At the DFT-HSE06 level, HfHO (P-4m2) shows a calculated band gap of 0.00 eV.

At the DFT-r2SCAN level, orthorhombic HfFeZn2 (Pnma, No. 62) (remark: the magnetic order is undecided) shows a largest atomic moment of 2.49 μB, a magnetisation of 0.00 T, a size of the spin polarisation at Fermi level of 0.00 % and a lead of parallel spins over the best other order of -2 meV per magnetic atom.

At the r2SCANh level, tetragonal Ba2Sm2ZnMn2FeO10 (P-4m2, No. 115) (remark: 4f moments left out) shows a net magnetic moment of 0.00 μB per atom.

According to r2SCAN+rVV10, trigonal Mn3Se2S (P-3m1, No. 164) has a largest atomic moment of 4.33 μB, a magnetisation of 0.00 T and a lead of parallel spins over the best other order of -110 meV per magnetic atom.

At the DFT-r2SCAN level, the (01-13) facet of trigonal Sc3Ru4Zn5 (P-3m1, No. 164) shows a surface energy of 1.60 J/m².

At the DFT-r2SCAN level, triclinic BaZr4Si2 (P-1, No. 2) shows a calculated band gap of 0.00 eV.

At the DFT-r2SCAN level, Ti9SnSi2C6 (R3m) shows a formation energy of -0.91 eV per atom.

According to DFT-r2SCAN, trigonal LaHf4Mo2 (P3, No. 143) has a volume of 22.1 Å³ per atom.

At the DFT-r2SCAN level, orthorhombic ZrTi2Ni (Cmcm, No. 63) shows a bulk modulus of 123 GPa.

According to DFT-r2SCAN, the (110) facet of orthorhombic MnFeB (Ima2, No. 46) has a surface energy of 2.39 J/m².

According to DFT-r2SCAN, tetragonal Ta3Ni4Sn4 (I-42m, No. 121) has a bulk modulus of 141 GPa.

According to DFT-PBEsol, orthorhombic La2Fe3CoGe4 (C222, No. 21) has a calculated band gap of 0.00 eV.